Calculated properties

crystal, system, theory, remark, Si–N separation at the saddle point for the bond that breaks [Å], lower limit of the transition-state imaginary frequency [cm^-1]
clean (111) facet of Cu, "reaction SiMe3(NHSiMe3) → SiMe3* + NHSiMe3* (SiMe3(NHSiMe3) = hexamethyldisilazane), supercell area of 0.88 nm²", r2SCAN+rVV10, crowded by its periodic images, 2.09, 94
clean (110) facet of W, "reaction SiH3(NiPr2) → SiH3* + NiPr2* (SiH3(NiPr2) = (diisopropylamino)silane), supercell area of 1.13 nm²", r2SCAN+rVV10, -, 2.54, 134